When a CSiTa3(130) slab [Cmcm] is calculated with DFT-r2SCAN, the surface energy is 1.89 J/m2.
When Fe7N2Pt [Fm-3m] is calculated with DFT-r2SCAN, the shear modulus is 82 GPa and the E-modulus is 219 GPa.
When Y2CdGe2 [Cmmm] is calculated with DFT-r2SCAN, the formation energy per atom is -0.70 eV/atom.
When GaPdZr4 [P4/mcc] is calculated with DFT-r2SCAN, the formation energy per atom is -0.49 eV/atom.
We ran DFT-r2SCAN on Ca3Ag2Ga9 [Pmmn] and found that its magnetization M is 0.00 μ_B/atom.
When O4SrTm2 [Pnma] is calculated with DFT-HSE06 (remark: 4f levels left out), the theoretical electronic band gap is 5.38 eV.
We ran DFT-r2SCAN on O48PbRh8Sr7Te8 [P1] and found that its formation energy per atom is -1.55 eV/atom.
When C4NbTi4 [I4/m] is calculated with DFT-r2SCAN, the mass density is 5.34 g/cm^3, the energy relative to competing phases is 41 meV/atom, the cohesive energy of the solid is 7.06 eV/atom and the DOS(EF) is 0.42 per eV per atom.
When an AsNb3Te3(10-10) slab [P63/m] is calculated with BEEF-vdW, on RPBE's structures, the ΔE_ads of H* (DFT, BEEF-vdW) is -0.53 eV, the OH adsorption energy (BEEF-vdW) is -1.09 eV and the BEEF-vdW adsorption energy difference E_ads(H) − E_ads(OH) is 0.56 eV.
When TmNi4In [F-43m] is calculated with DFT-r2SCAN, the formation energy per atom is -0.41 eV/atom.
When Sb3PTe6 [P21/m] is calculated with HSE06+D3, the formation energy per atom is 0.01 eV/atom.
We ran the free ion's multiplets on zircon-type terbium orthovanadate and found that its effective magnetic moment of the free f ion at 300 K is 9.7 Bohr magnetons.
We ran DFT-PBEsol on a Pt3Sc2Ti(110) slab [P4/mmm] and found that its surface energy is 1.36 J/m2.
We ran r2SCAN+U on Ge2MgNiO6 [C2/c] and found that its theoretical electronic band gap is 3.03 eV.
When B2FeMn2 [Cmmm] is calculated with DFT-r2SCAN, the area-averaged γ of the equilibrium crystal shape (ECS) is 2.64 J/m2, the relative area of the most exposed facet family in the Wulff construction is 41 %, the flatness of the equilibrium crystal shape is 1.008, the Wulff shape elongation is 1.01, the particle sphericity from the Wulff construction is 0.94 and the E_form (5 nm NP) is -0.118 eV/atom.
We ran DFT-r2SCAN on Ni5PrSn [P63/mmc] and found that its mass density is 8.98 g/cm^3, its energy relative to competing phases is 16 meV/atom and its DOS(EF) is 0.67 per eV per atom.